According to DFT (PBEsol), sulfur on the oxygen site (SO) (site 3 of 7) in Al₂Ti₂GeO₉ (C2/m) (substituted fraction x = 1/18) has a computed largest spacing between adjacent energy levels near the Fermi level of 0.320 eV and a computed E_LUMO − E_HOMO of 0.320 eV.

According to HISS, HfGe₃Si₂N₈ (R3m) has a computed largest spacing between adjacent energy levels near the Fermi level of 3.554 eV and a computed E_LUMO − E_HOMO of 3.554 eV.

According to GAM, the Zr₂TiSi₂(100) surface (P4/mbm) (slab thickness = 13.6 Å) (remark: doubtful: it includes the strain energy of another functional's geometry) has a γ_surf of 2.79 J m⁻².

At the SevenNet-0 (machine-learned potential) level, a neutral germanium-on-gallium antisite defect (GeGa) in Ca₅GaGe₂ (I4/mcm) (relative to the pure elements, supercell of 32 atoms) shows a formation enthalpy of -0.76 eV.

According to HSE06 hybrid DFT, YRh3Cu2 (P6/mmm) has a density of states within about 0.4 eV of the Fermi energy of 0.680 states/eV per atom.

In experiments on SnO2 (P42/mnm), the band gap is 3.5 eV (n-type electrode). At the DFT-LDA level, rutile SnO2 (P42/mnm) shows a computed largest spacing between adjacent energy levels near the Fermi level of 1.091 eV and a computed E_LUMO − E_HOMO of 1.091 eV.

At the DFT-LDA level, NbMoSe₂Te₂ (Cm) shows a density of states within about 0.2 eV of the Fermi energy of 0.693 states/eV per atom.

According to MACE-MPA-0 (machine-learned potential), MnFe3Co10 (Pm) has an alloy formation enthalpy from the R-3m parent compounds Mn₂Co₅ and Fe₂Co₅ of 0.493 meV atom⁻¹.

According to r2SCAN meta-GGA, the W₂Mo₈Cr(001) surface (C2/m) (slab thickness = 13.4 Å) has a γ_surf of 3.73 J m⁻².

At the AM05 level, the RhPt₄(10-11) surface (R-3m) (slab thickness = 9.5 Å) shows a density of states within about 0.2 eV of the Fermi energy of 1.901 states/eV per atom.

At the r2SCAN meta-GGA level, TiRh4Zn2Ga (P4/mmm) shows a density of states within about 0.4 eV of the Fermi energy of 0.239 states/eV per atom.

At the WC level, the ZnWO₄(010) surface (P2₁/c) (slab thickness = 7.0 Å) (remark: doubtful: it includes the strain energy of another functional's geometry) shows a γ_surf of 0.78 J m⁻².

According to r2SCAN+D3(BJ)-ATM+SOC, Al substituting for Zn (next to 4 Hf, 4 Y and 3 Zn) in Y2Hf3Zn2 (R3m) (1 in 8) (remark: doubtful: it includes the strain energy of another functional's geometry) has an energy of substitution of -0.06 eV.

At the r2SCAN+SOC level, sulfur on the carbon site (SC) (site 6 of 6) in Ge₃Si₅C₆ (P1) (substituted fraction x = 1/12) shows a density of states within about 0.4 eV of the Fermi energy of 0.133 states/eV per atom.

According to DFT (PBEsol), LaYSbBi (R3m) has a density of states within about 0.4 eV of the Fermi energy of 0.198 states/eV per atom.

According to r2SCAN meta-GGA, the (11-20) surface of SrMgAuAg (R3m) (7.0 Å film) has a mean nearest-neighbor separation of 2.852 angstrom, a separation of the film's two opposite outermost atomic planes of 4.732 angstrom and a closest atom–atom distance of 2.665 angstrom.

According to r2SCAN meta-GGA, the Ta₂AlC MAX phase(10-10) surface (slab thickness = 10.6 Å) has a density of states within about 0.2 eV of the Fermi energy of 0.426 states/eV per atom.

At the HSE06 hybrid DFT level, a neutral vacant tin site (VSn) in Ti₃SnN (Cmcm) (30-atom simulation cell) shows a density of states within about 0.4 eV of the Fermi energy of 0.484 states/eV per atom.

At the DFT (PBEsol) level, calcium on the silver site (CaAg) in AgGa₃As₂Se₂ (P-4m2) (substituted fraction x = 1/4) shows an energy of substitution of -2.42 eV.

At the HISS level, the TbRu₂P₂(100) surface (I4/mmm) (slab thickness = 6.0 Å) (remark: doubtful: it includes the strain energy of another functional's geometry) shows a γ_surf of 2.19 J m⁻².

At the DFT (PBEsol) level, a neutral V-on-Ta antisite in VTaO4 (P2/c) (24-atom cell) shows a density of states within about 0.4 eV of the Fermi energy of 0.451 states/eV per atom, a spin polarisation of the electronic states near the Fermi level of 98.29 %, a total magnetization of the cell of 8 μ_B and a largest on-site spin moment of 1.397 μ_B.

According to PBEsol+DMFT, the (0001) surface of TaRh3 (P63/mmc) (4.4 Å film) has a largest lasting magnetic moment of any d shell in the paramagnetic regime of 0.129 μ_B, a largest instantaneous d-shell magnetic moment of 1.267 μ_B and an effective mass enhancement of 1.189.

At the HISS level, Hf substituting for Sc in SrScSb (P4/nmm) (1 in 8) shows a density of states within about 0.4 eV of the Fermi energy of 0.480 states/eV per atom.

At the HISS level, Ir₂InO₆ (P-31m) (remark: doubtful: the cell's symmetry or starting geometry may have kept it from a lower structure) shows a largest on-site spin moment of 0.844 μ_B.

According to DFT (PBEsol), the InGa₂P₂Sb(010) surface (Imm2) (slab thickness = 6.2 Å) has a γ_surf of 0.67 J m⁻².

According to r2SCAN meta-GGA, niobium on the molybdenum site (NbMo) in MoPd₆Zn (P4/mmm) (substituted fraction x = 1/4) has an energy of substitution of -1.87 eV.

At the r2SCAN meta-GGA level, the In₃Ga₂As₄Sb(11-20) surface (R3m) (slab thickness = 6.4 Å) shows a mean nearest-neighbor separation of 2.543 angstrom, a separation of the film's two opposite outermost atomic planes of 5.297 angstrom and a closest atom–atom distance of 2.418 angstrom.

At the DFT-LDA level, the (100) surface of CoSn4 (P4/nbm) (12.4 Å film) shows a computed band gap of 0.00 eV.

At the DFT (PBEsol) level, In substituting for Ge (site 1 of 3) in a sheet of Ge4SSe3 (1 in 16) (remark: doubtful) shows a WF of 4.09 eV.

At the r2SCAN+SOC level, the Sc₄Au₃In(11-20) surface (R-3m) (slab thickness = 7.2 Å) shows a computed band gap of 0.00 eV.

According to PET-MAD-S 1.6 (machine-learned potential), a neutral Ga vacancy in LaCu3Ga4 (P4/mmm) (32-atom cell, from the pure elements) has a formation enthalpy of 1.54 eV.

According to HSE06 hybrid DFT, CsRb₃Cd₂Sn₂Te₈ (P222) has an alloy formation enthalpy from the I-42m parent compounds Rb₂CdSnTe₄ and Cs₂CdSnTe₄ of 1.712 meV atom⁻¹.